Calculations on NiGeTaO₆ [P4₂nm] with r²SCAN+U yield a mean Bader charge on nickel atoms of 1.52 e, a mean Bader charge on germanium atoms of 2.58 e, a mean Bader charge on tantalum atoms of 3.06 e and a mean Bader charge on oxygen atoms of -1.19 e.

Calculations on CaRh6SbAs3 [P-6m2] with r2SCAN meta-GGA yield a mean Bader charge on calcium atoms of 1.41 e, a mean Bader charge on rhodium atoms of -0.29 e, a mean Bader charge on antimony atoms of 0.65 e and a mean Bader charge on arsenic atoms of -0.12 e.

With r2SCAN meta-GGA, we obtain for CrPd5 [P-62m] a mean Bader charge on chromium atoms of 1.03 e and a mean Bader charge on palladium atoms of -0.21 e.

Calculations on Ga₃Pd₄MgBa₂ [P-4m2] with r2SCAN meta-GGA yield a mean Bader charge on barium atoms of 1.25 e, a mean Bader charge on magnesium atoms of 1.45 e, a mean Bader charge on palladium atoms of -1.06 e and a mean Bader charge on gallium atoms of 0.10 e.

With r2SCAN meta-GGA, we obtain for Ga₂Ca₂BaGe₂ [Immm] a mean Bader charge on barium atoms of 1.16 e, a mean Bader charge on calcium atoms of 1.38 e, a mean Bader charge on gallium atoms of -0.50 e and a mean Bader charge on germanium atoms of -1.46 e.

With r2SCAN meta-GGA, we obtain for Co3Ge2Si [P1] a mean Bader charge on cobalt atoms of -0.22 e, a mean Bader charge on germanium atoms of 0.14 e and a mean Bader charge on silicon atoms of 0.39 e.

With r²SCAN+U, we obtain for UNaK₂Cl₆ [P2₁/c] a mean Bader charge on potassium atoms of 0.88 e, a mean Bader charge on sodium atoms of 0.89 e, a mean Bader charge on uranium atoms of 2.12 e and a mean Bader charge on chlorine atoms of -0.79 e.

Calculations on CuPdY₂ [P4/mmm] with r2SCAN meta-GGA yield a mean Bader charge on yttrium atoms of 1.58 e, a mean Bader charge on palladium atoms of -1.70 e and a mean Bader charge on copper atoms of -1.46 e.